First-principles data

Q: What does r2SCAN meta-GGA give for the 13 non-hydroxyl O atoms (those within 4 Å of the defect) at interstitial H (charge -1; as a hydroxyl; nearest metals Zn at 2.4 Å, Zn at 2.4 Å, In at 2.5 Å, In at 2.6 Å and Zn at 3.4 Å) in amorphous In-Zn oxide (In:Zn = 1:3) (remark: not checked against measurements; a learned potential made the glass; it may ionize in a larger cell; metals trap two of the electrons, and in HSE06 such forms are almost never as stable as charge +1; without the cell's charged background, about 0.2 eV higher per unit of positive charge)?
A: The average initial-state O 1s BE shift vs. the same atoms in the defect-free cell is -0.07 eV.

Q: What does rev-vdW-DF2 give for the elementary step *CH2CCHC → *CHCCHC + *H on the Ni/Si-terminated (010) facet of NiSi in the cell setting with b < a < c (remark: the surface itself rearranges)?
A: The C–H distance in the transition state, breaking bond is 2.19 Å, the abs(ν_imag) at the TS, rigid slab is 238 cm⁻¹, the net Bader charge of the adsorbate at the transition state is -2.44 e and the zero-point energy contribution to the forward activation barrier is -0.18 eV.

Q: What does PBEsol on HSE06 geometries give for a F interstitial complexed with a substitutional Au dopant (F(i)–Au(Si)) in diamond cubic elemental silicon (Fd-3m) (charge 0, spin 1, about Cs symmetry, nucleus: F with 1 Si at 1.62 Å, part of the defect, 3.01 Å from the atom with the most spin) (remark: the ground state is unsure; in a test radical the isotropic part was over 25% off the all-electron value)?
A: The Fermi contact hyperfine constant for ¹⁹F is -2.80 MHz and the anisotropic ¹⁹F hyperfine constant b (A∥ = a + 2b) is -0.41 MHz.

Task: estimate the HSE06 on r²SCAN geometries result for a Zn atom (bonded to 4 O; to 3 O without the defect; 3.68 Å from the defect) at interstitial H (charge -1; as a hydroxyl; nearest metals Zn at 2.4 Å, Ga at 2.4 Å, Ga at 2.8 Å, Ga at 3.4 Å and Ga at 3.6 Å) in amorphous InGaZnO4 generated with a cooling rate of 270 K/ps (remark: such values missed their lab check; a learned potential made the glass; metals trap two of the electrons, and in HSE06 such forms are almost never as stable as charge +1; includes a lasting rearrangement of the glass).
Answer: C_Q (e²qQ/h) of ⁶⁷Zn 41.6 MHz

Task: estimate the r²SCAN+rVV10 result for a substrate-free Hf0.5Zr0.5O2 film with a thickness of 8 cation layers, cut parallel to the (110) plane of the polar Pca21 crystal (polar along c, Hf and Zr ordered in alternate layers, after adsorption of 5 H2O on each face of the 37 Å² cell) (remark: not checked against measurements).
Answer: bulk-normalized polar displacement at the slab center (component along the bulk polarization) 94 %, absolute in-plane polar displacement of the cations with respect to the anions at mid-film 0.272 Å and abs. OOP polar displacement, cations vs. anions, film center 0.000 Å

Q: What does DFT (PBEsol) give for rutile TiO2 with 2 Al for Ti and 1 O vacancy in 16 formula units (lowest arrangement found, (100) film at -1% biaxial strain, space group Cm, the ideal rutile cell's axes, single domain at 0 K and fixed strain) (remark: the same calculation in r2SCAN+rVV10 missed its lab check; the rutile cell can't hold a distortion that may lower it; the cell is polar, so this may be a frozen ferroelectric's response; undoped rutile TiO2 comes out much too soft)?
A: The lowest principal value of the static dielectric constant κ is 65.8, the middle principal value of the diagonalised static permittivity tensor is 182 and the static dielectric constant κ along the highest-permittivity principal axis is 1700.

Q: What does r²SCAN ΔSCF on r²SCAN+rVV10 geometries give for a C atom (in CO; bonded to O, and to 3 Ta of the surface) of the adsorbed product of the step Ru(dmbd)(CO)3 → Ru(dmbd)(CO)2* + CO* (dmbd = 2,3-dimethylbutadiene) on pristine Ta(110) (adsorbed at a surface density of 0.81 × 10¹⁴ per cm²) (remark: not checked against measurements; the product may have lower forms)?
A: The chemical shift ΔE_b of the C 1s photoelectron line, aligned to vacuum by adding the pre-adsorption work function and referred to C attached to O and Ru in gas-phase Ru(dmbd)(CO)3 is -3.99 eV, the initial-state part of the C 1s shift (relative to C bonded to O and Ru in gaseous Ru(dmbd)(CO)3, after adding the adsorbate-free surface's work function) is -0.33 eV and the final-state (screening) part of the C 1s shift (relative to C bonded to O and Ru in gaseous Ru(dmbd)(CO)3, after adding the adsorbate-free surface's work function) is -3.66 eV.

Q: What does a collision-limit estimate on CCSD(T)//PBE0-D3(BJ) give for the gas-phase reaction SeCl2 → SeCl + Cl (remark: not checked against measurements)?
A: The log10 of the upper limit to the high-pressure-limit rate constant (s⁻¹) at 200 °C is -9.9, the log10 of the upper limit to the high-pressure-limit rate constant (s⁻¹) at 300 °C is -5.4 and the log10 of the upper limit to the high-pressure-limit rate constant (s⁻¹) at 400 °C is -2.3.

Q: What does rev-vdW-DF2 give for one Bi atom on free-standing monolayer 1H-NbS2 with two S vacancies, one in each face and as close as they can be (where it lands, in a periodic sheet of 46 atoms)?
A: The vacuum level on the atom's side minus Fermi level is 5.82 eV.

Task: estimate the rev-vdW-DF2//r²SCAN+rVV10 result for the reaction Cl* → Cl(g) (desorption of a radical) at a surface Al atom on otherwise H-covered AlN(0001) (H on three top atoms in four, a neighbouring Al bears H, 1.00 nm² cell) (remark: not checked against measurements).
Answer: desorption energy 5.16 eV

Task: estimate the PBE0-D3(BJ)//ωB97X-D3(BJ) result for the gas-phase ion-pair formation e⁻ + Ta(SiMe3)F4 → Ta(SiMe3)F3⁺ + F⁻ + e⁻ (remark: not checked against measurements).
Answer: E_th (thermochemical, 0 K) 9.31 eV

Task: estimate the LAK on r²SCAN geometries result for an In atom (bonded to 6 O; 3.50 Å from the defect) at an O vacancy holding two H (charge +2; as one H on metal and a hydroxyl; the missing O was bonded to 1 In and 2 Ga; nearest metals Ga at 1.8 Å, Ga at 1.9 Å, In at 2.4 Å, Ga at 3.4 Å and In at 3.8 Å) in amorphous In-Ga oxide (In:Ga = 1:1) (remark: such values missed their lab check, which had only other elements; a learned potential made the glass).
Answer: ¹¹⁵In NMR quadrupolar coupling parameter C_Q 160 MHz

Q: What does RPBE//rev-vdW-DF2 give for the reaction CH2C(O)CHCC(C)CC* → CHC(O)CHCC(C)CC* + H* on Ru(10-11)?
A: The activation energy from the adsorbed reactant is 0.62 eV.

Q: What does PBE0-D3(BJ)//ωB97X-D3(BJ) give for the gas-phase ion-pair formation e⁻ + NOI → NO⁺ + I⁻ + e⁻ (remark: not checked against measurements)?
A: The E_th (thermochemical, 0 K) is 7.34 eV.

Q: What does RPBE//r²SCAN+rVV10 give for the reaction Cu* + N2H4(g) → Cu(N2H4)* at a top Cu atom (originally bonded to 4 Cl) on CuCl2(001) surface (1.67 nm² slab cell) (remark: not checked against measurements; a lower magnetic state may exist; a state may be metastable; its electronic state is in doubt)?
A: The ligand-uptake reaction energy is -0.02 eV.

Task: estimate the r²SCAN + Kubo-Greenwood on PBEsol geometries result for randomly placed W vacancies in WSi2 (tungsten silicide) (I4/mmm) (3.2 defects per 100 lattice sites, i.e. 10% of the W sublattice, static lattice, directionally averaged) (remark: not checked against measurements; over 15% unsure, as the sampled cells differ; the extrapolation to zero broadening is over 20% unsure; the cells have too few levels near the Fermi level for a sure extrapolation; the true value may be far higher, owing to localization; the host has few or slow carriers, so it may be off severalfold).
Answer: residual (zero-temperature) resistivity 340 micro-ohm cm and ρ_res/c (c = defect concentration) 110 μΩ cm per % of sites

Q: What does PBEsol + Kubo-Greenwood give for a-HfSi (melt-quench model, fixed atomic positions) (remark: the same calculation in r2SCAN missed its lab check on glasses; a learned potential made the glass)?
A: The residual electrical resistivity ρ_res is 194 micro-ohm cm.

Q: What does harmonic transition-state theory on RPBE//rev-vdW-DF2 give for the elementary step AlCl3I* → AlCl3* + I* at the Al/Sc-terminated (111) surface of Al3Sc?
A: The lg(k_fwd/s⁻¹) at 200 °C is 9.9, the lg(k_fwd/s⁻¹) at 300 °C is 10.3, the lg(k_fwd/s⁻¹) at 400 °C is 10.6 and the log10 of the reverse reaction rate per site in s⁻¹ at unit coverages and 300 °C is 5.1.

Task: estimate the r²SCAN+rVV10 result for a substrate-free ZrO2 film with a thickness of 3 cation layers, cut parallel to the (111) plane of the polar Pca21 crystal (polar axis: c, adsorbed H2O: 4 per face, cell area: 46 Å²) (remark: not checked against measurements).
Answer: distance between cation planes 1 and 2, counting from the positively polarised side 2.999 Å and distance between cation planes 2 and 3, counting from the positively polarised side 2.968 Å

Task: estimate the ωB97M-V//ωB97X-D3(BJ) result for the gas-phase dissociative electron attachment e⁻ + ReF5 → ReF4⁻ + F (remark: not checked against measurements; a ground state's spin is unsure).
Answer: E_th (thermochemical, 0 K) 0.91 eV

Task: estimate the B2GP-PLYP-D3(BJ)//ωB97X-D3(BJ) result for the gas-phase dissociative ionization e⁻ + BEt2Cl → BEt2 + Cl⁺ + 2 e⁻ (remark: not checked against measurements).
Answer: E_th (thermochemical, 0 K) 18.18 eV

Task: estimate the r²SCAN+rVV10//rev-vdW-DF2 result for CH3CHCHCCH adsorbed on the Al/Ir-terminated IrAl(110) surface (remark: the same calculation in rev-vdW-DF2 missed its lab check).
Answer: surface binding energy of the adsorbate, E_b (negative if bound) -3.25 eV and ΔE_f [CH4(g)/H2(g) reference] 4.89 eV

Q: What does transition-state theory on rev-vdW-DF2//r²SCAN+rVV10 give for the reaction O-H* + Ru(EtCp)2 → O-Ru(EtCp)* + EtCpH (Ru(EtCp)2 = bis(ethylcyclopentadienyl)ruthenium) at a full inhibitor layer of (dimethylamino)trimethylsilane (bound by SiMe3(NMe2) + H* → SiC3H9* + C2H7N; 0.7 per nm²) on methylated amorphous SiO2 (a model of SiOCH), with 2.8 Si-CH3 and 1.4 OH per nm² (1.45 nm² cell, gas at 10 Pa) (remark: not checked against measurements; one patch of a glass that a learned potential made; the slab may have a lower form; with estimated vibrations)?
A: The common logarithm of the net per-site reaction rate in s⁻¹ at 150 °C, competition from other reactions ignored is -24.8, the common logarithm of the net per-site reaction rate in s⁻¹ at 250 °C, competition from other reactions ignored is -19.2 and the common logarithm of the net per-site reaction rate in s⁻¹ at 350 °C, competition from other reactions ignored is -15.7.

Q: What does HSE06 on r²SCAN geometries give for a Zn atom (with a share of the trapped electrons; neighbours O at 2.04, 2.05 and 2.08 Å; nearest metal Zn at 2.70 Å; 1.51 Å from the defect) at an O vacancy (charge 0; the missing O was bonded to 4 Zn; nearest metals Zn at 1.5 Å, Zn at 1.8 Å, Zn at 2.0 Å, Zn at 2.4 Å and Zn at 3.2 Å) in amorphous In-Zn oxide (In:Zn = 1:5) (remark: such values missed their lab check; a learned potential made the glass; the sign means little, as η is near 1)?
A: The C_Q (e²qQ/h) of ⁶⁷Zn is -12.0 MHz and the η (EFG) is 0.87.

Q: What does LDA on r²SCAN+rVV10 geometries give for a free-standing (100) film of 5 cation layers cut from body-centred tetragonal (P42/mnm) ZnO (indices based on a 5.5 × 5.5 × 3.3 Å unit cell, bare surfaces) (remark: not checked against measurements)?
A: The surface energy per unit area (mean of both faces) is 0.78 J/m², the energy referenced to the bulk hexagonal wurtzite (P63mc) crystal is 247.4 meV per cation, the energy of the crystal that it was cut from relative to the bulk wurtzite (P63mc) phase is 73.0 meV per cation and the absolute vacuum-level difference between the two surfaces is 0.00 eV.

Task: estimate the rev-vdW-DF2//r²SCAN+rVV10 result for an inhibitor layer of pyridine (bound by pyridine → C5H4N* + ½ H2) on bare Cu(111) surface (in-plane cell area 1.48 nm²) (remark: r2SCAN+rVV10 missed its lab check on layers' densities and losses; the full layer is unfavourable at 200 °C and 100 Pa).
Answer: mean reaction energy of the molecules added between 4 and 4.7 per nm² 0.21 eV and mean reaction energy of the molecules added between 4.7 and 5.4 per nm² 1.12 eV

Q: What does r2SCAN meta-GGA give for the Al adatom on Al/Sc-terminated C15 Al2Sc(110) (unreconstructed surface, lowest-energy termination) (remark: not checked against measurements; a lower path may exist; uses lower magnetic states in which it wasn't relaxed; this ideal face wouldn't be stable in equilibrium)?
A: The harmonic TST attempt frequency for the hop across [-110] is 27 THz and the ν_imag at the saddle point (magnitude), across [-110] is 3.7 THz.

Task: estimate the HSE06 hybrid DFT result for V_C near the interface of SiO2 on the polar faces of 4H-SiC (0.6 Å into 4H-SiC from interface 2 (C face, (000-1), 4H-SiC/SiO2), site bonded to 4 Si) (remark: one site in one model; this method missed its lab check).
Answer: optical transition level for charge 0 → -1 above E_V of 4H-SiC 3.59 eV, Franck-Condon shift in the final state of the 0 → -1 charge transition 0.64 eV, optical transition level for charge -1 → 0 above E_V of 4H-SiC 2.16 eV, Franck-Condon shift in the final state of the -1 → 0 charge transition 0.79 eV and configuration-coordinate difference ΔQ between the 0 and -1 charge states 2.7 amu^½ Å

Task: estimate the LAK with a full core hole on r²SCAN geometries result for an O atom (neighbours In at 2.14 Å (which has 6 O), In at 2.19 Å (6 O), In at 2.19 Å (6 O), In at 2.35 Å (6 O)) in amorphous oxide of In and Ga in the atomic ratio 3:1 (quenched sample no. 4, free of defects, convolved with a 1 eV broadening function, energies calibrated on the observed peak of ZnO) (remark: such values missed their lab check; a learned potential made the glass).
Answer: O K-edge XANES onset energy at σ = 0.25 Mb 531.64 eV, O K-edge XAS intensity-weighted average energy (IWAE, 528–548 eV) 538.07 eV, 1st peak energy in O K-XANES (of 3 peaks) 533.5 eV, absorption peak position E_peak at the O K edge (peak 2 of 3) 536.2 eV and energy position of peak 3 of 3 in the O K-edge absorption spectrum 538.6 eV

Task: estimate the transition-state theory on r²SCAN+rVV10 result for the reaction Si-N + H2 → Si-H + H-N of one molecule with one Si-N bond in amorphous Si2N2O (at one 1.73 Å bond picked as typical, with the attacked Si bonded to 1 O and 3 N, and the leaving N to 3 Si at angles of 86° and 119° to the bond) (remark: not checked against measurements; a learned potential made the glass; other bonds change too; may be several orders of magnitude too high; the highest of 3 saddles; rough, as the saddle's unstable mode wasn't resolved; the attacked bond doesn't fully break; no tunnelling or back reaction).
Answer: log10 of the reaction rate constant k in s⁻¹ at 25 °C, starting from the molecular precursor state beside the bond -20.8 and log₁₀ of the pseudo-first-order rate constant per bond in s⁻¹, in equilibrium with gas at 1 bar and 25 °C -44.1

Task: estimate the PBE0-D3(BJ) on r²SCAN+rVV10 geometries result for the reaction Si-C + HBr → Si-Br + H-C of one molecule with one Si-C bond in hydrogenated amorphous silicon carbonitride (SiCN:H) with 39% H (modelled as Si36N22C28H54) (at one 1.91 Å bond picked as typical, with the attacked Si bonded to 1 N and 3 C, and the leaving C to 4 Si at angles of 99°, 102° and 108° to the bond) (remark: the glass is a bond-switching model; the molecule splits at another bond first).
Answer: calculated Γ-point electronic gap of the cell in the reaction's final state 5.23 eV

Task: estimate the HSE06 on r²SCAN geometries result for an In atom (bonded to 5 O and 1 H; to 6 O without the defect; 1.90 Å from the defect) at an O vacancy holding one H (charge +1; as H on metal; the missing O was bonded to 3 In and 1 Zn; nearest metals In at 2.1 Å, In at 2.3 Å, Zn at 2.4 Å, In at 2.7 Å and Zn at 3.1 Å) in amorphous oxide with a metal composition of In:Ga:Zn = 4:2:3 (remark: such values missed their lab check, which had only other elements; a learned potential made the glass).
Answer: ¹¹⁵In NMR quadrupolar coupling parameter C_Q -120 MHz